Computed values

clean ruthenium (0001) surface, reaction iPrOH → OiPr* + H* (by O-H scission; iPrOH = isopropanol), 1.01 nm² surface unit cell, gas-phase pressure of 10 Pa
functional: transition-state theory on r²SCAN+rVV10
remark: this method missed its lab check on sticking probabilities; with estimated vibrations
Arrhenius E$_{a}$ of the reaction from the adsorbed state at 250 °C: 0.52 eV
log10 of the pre-exponential factor for the reaction from the adsorbed state in s⁻¹ at 250 °C: 12.7
log10 k$_{fwd}$ (k$_{fwd}$ in s⁻¹, adsorbed reactant) at 250 °C: 7.7
log10 of the back-reaction rate constant in s⁻¹ at 250 °C: -0.8
log10 of the reactive sticking coefficient at 250 °C: -0.1

amorphous SiO2 with 4.1 OH per nm², carrying the product of O-H* + Ru(C6H6)(chd) → O-Ru(C6H6)(chd·H)*, reaction Ru(C6H6)(chd·H)* + H2 → RuH(C6H6)(chd·H)* + H* (with that H on an atom that held the fragment, and then RuC12H16 leaves to the gas), 1.45 nm² surface unit cell, gas-phase pressure of 10 Pa
functional: transition-state theory on rev-vdW-DF2//r²SCAN+rVV10
remark: not checked against measurements; a lower path may exist; one patch of a glass that a learned potential made; the precursor's own reaction is doubtful; the reference surface relaxed to a lower form; the slab has a lower form; with estimated vibrations
Arrhenius E$_{a}$ of the reaction from the adsorbed state at 250 °C: 0.77 eV
log10 k$_{fwd}$ (k$_{fwd}$ in s⁻¹, adsorbed reactant) at 250 °C: 4.6
log10 of the back-reaction rate constant in s⁻¹ at 250 °C: 6.2
log10 of the reactive sticking coefficient at 250 °C: -8.9

OH-terminated amorphous Al$_{2}$O$_{3}$ (7.2 OH nm⁻²), reaction O-H* + MoO2Cl2 → O-MoO2Cl* + HCl at a full inhibitor layer of HCOOH (bound by HCOOH + OH* → CHO2* + H2O; 4.5 per nm²), 1.11 nm² surface unit cell, gas-phase pressure of 10 Pa
functional: transition-state theory on HSE06-D3(BJ)//r²SCAN+rVV10
remark: not checked against measurements; an unconfirmed saddle; one patch of a glass that a learned potential made; the slab has a lower form; with estimated vibrations
Arrhenius E$_{a}$ of the reaction from the adsorbed state at 400 °C: 1.71 eV
log10 k$_{fwd}$ (k$_{fwd}$ in s⁻¹, adsorbed reactant) at 400 °C: 0.4
log10 of the back-reaction rate constant in s⁻¹ at 400 °C: 10.9
log10 of the reactive sticking coefficient at 400 °C: -9.4

clean TiN (100) facet, reaction Ru(tmm)(CO)3 → Ru(tmm)(CO)2* + CO* (Ru(tmm)(CO)3 = tricarbonyl(trimethylenemethane)ruthenium) at a full inhibitor layer of trimethoxy(propyl)silane (bound by Si(nPr)(OMe)3 → SiC5H13O2* + CH3O*; 1.7 per nm²), less one molecule per cell,, 1.78 nm² surface unit cell, gas-phase pressure of 10 Pa
functional: transition-state theory on r²SCAN+rVV10
remark: not checked against measurements; with estimated vibrations
Arrhenius E$_{a}$ of the reaction from the adsorbed state at 250 °C: 1.07 eV
log10 of the pre-exponential factor for the reaction from the adsorbed state in s⁻¹ at 250 °C: 13.1
log10 k$_{fwd}$ (k$_{fwd}$ in s⁻¹, adsorbed reactant) at 250 °C: 2.8
log10 of the back-reaction rate constant in s⁻¹ at 250 °C: 8.0
log10(forward TOF / s⁻¹) at 250 °C, without the back reaction: 2.8

amorphous Si$_{3}$N$_{4}$ with surface densities of 4.3 NH$_{2}$ and 4.3 NH per nm², reaction NH2* + pyrrole → NC4H4* + NH3, 1.16 nm² surface unit cell, gas-phase pressure of 10 Pa
functional: transition-state theory on r²SCAN+rVV10
remark: this method missed its lab check on sticking probabilities; its edge-sharing tetrahedra may be unusually reactive; one patch of a glass that a learned potential made; the slab has a lower form; with estimated vibrations
Arrhenius E$_{a}$ of the reaction from the adsorbed state at 250 °C: 1.65 eV
log10 of the pre-exponential factor for the reaction from the adsorbed state in s⁻¹ at 250 °C: 11.6
log10 k$_{fwd}$ (k$_{fwd}$ in s⁻¹, adsorbed reactant) at 250 °C: -4.3
log10 of the back-reaction rate constant in s⁻¹ at 250 °C: -0.6
log10 of the reactive sticking coefficient at 250 °C: -13.8

clean tungsten (110) surface, reaction HfCl4 → HfCl3* + Cl* at a full inhibitor layer of 2,2,6,6-tetramethyl-3,5-heptanedione (enol) (bound by Hthd → C11H19O2* + ½ H2; 1.3 per nm²), less one molecule per cell,, 1.48 nm² surface unit cell, gas-phase pressure of 10 Pa
functional: transition-state theory on rev-vdW-DF2//r²SCAN+rVV10
remark: not checked against measurements; with estimated vibrations
Arrhenius E$_{a}$ of the reaction from the adsorbed state at 250 °C: 0.28 eV
log10 k$_{fwd}$ (k$_{fwd}$ in s⁻¹, adsorbed reactant) at 250 °C: 10.4
log10 of the back-reaction rate constant in s⁻¹ at 250 °C: 11.5
log10(forward TOF / s⁻¹) at 250 °C, without the back reaction: 4.1

OH-terminated amorphous HfO$_{2}$ (6.7 OH nm⁻²), reaction O-H* + Hf(NMe2)4 → O-Hf(NMe2)3* + HNMe2 (Hf(NMe2)4 = tetrakis(dimethylamido)hafnium) at a full inhibitor layer of bis(dimethylamino)dimethylsilane (bound by SiMe2(NMe2)2 + H* → SiC4H12N* + C2H7N; 1.7 per nm²), 1.19 nm² surface unit cell, gas-phase pressure of 10 Pa
functional: transition-state theory on optB88-vdW//r²SCAN+rVV10
remark: not checked against measurements; from a constrained structure, not a true saddle; includes a rearrangement of the surface; one patch of a glass that a learned potential made; the top may be a constrained point on the way into the layer; with estimated vibrations
Arrhenius E$_{a}$ of the reaction from the adsorbed state at 250 °C: 1.26 eV
log10 k$_{fwd}$ (k$_{fwd}$ in s⁻¹, adsorbed reactant) at 250 °C: -4.6
log10 of the back-reaction rate constant in s⁻¹ at 250 °C: 0.6
log10 of the reactive sticking coefficient at 250 °C: -13.6

clean copper (111) surface, reaction Ru(tmm)(CO)3 → Ru(tmm)(CO)2* + CO* (Ru(tmm)(CO)3 = tricarbonyl(trimethylenemethane)ruthenium) at a full inhibitor layer of ethanol (bound by EtOH → C2H5O* + ½ H2; 4.7 per nm²), less one molecule per cell,, 1.48 nm² surface unit cell, gas-phase pressure of 10 Pa
functional: transition-state theory on rev-vdW-DF2//r²SCAN+rVV10
remark: not checked against measurements; from a constrained structure, not a true saddle; the inhibitors move aside, over an unknown barrier; the top may be a constrained point on the way into the layer; with estimated vibrations
Arrhenius E$_{a}$ of the reaction from the adsorbed state at 250 °C: 1.32 eV
log10 k$_{fwd}$ (k$_{fwd}$ in s⁻¹, adsorbed reactant) at 250 °C: 0.8
log10 of the back-reaction rate constant in s⁻¹ at 250 °C: 3.9
log10(forward TOF / s⁻¹) at 250 °C, without the back reaction: -9.2

clean platinum (111) surface, reaction Mo(PhEt)2 → Mo(PhEt)* + PhEt* (Mo(PhEt)2 = bis(ethylbenzene)molybdenum), 1.07 nm² surface unit cell, gas-phase pressure of 10 Pa
functional: transition-state theory on optB88-vdW//r²SCAN+rVV10
remark: r2SCAN+rVV10 missed its lab check on sticking probabilities; crowded by its periodic images; from a constrained structure, not a true saddle; its electronic state is in doubt; the adsorbed molecule has a nearly broken bond; with estimated vibrations
Arrhenius E$_{a}$ of the reaction from the adsorbed state at 250 °C: 0.48 eV
log10 k$_{fwd}$ (k$_{fwd}$ in s⁻¹, adsorbed reactant) at 250 °C: 10.8

native oxide of tungsten, modeled as amorphous WO$_{3}$ with 4.1 OH per nm², reaction O-H* + MoF6 → O-MoF5* + HF, 1.46 nm² surface unit cell, gas-phase pressure of 10 Pa
functional: transition-state theory on rev-vdW-DF2//r²SCAN+rVV10
remark: this method missed its lab check on sticking probabilities; an upper limit; one patch of a glass that a learned potential made; with estimated vibrations
Arrhenius E$_{a}$ of the reaction from the adsorbed state at 250 °C: 0.85 eV
log10 k$_{fwd}$ (k$_{fwd}$ in s⁻¹, adsorbed reactant) at 250 °C: 2.6
log10 of the reactive sticking coefficient at 250 °C: -10.1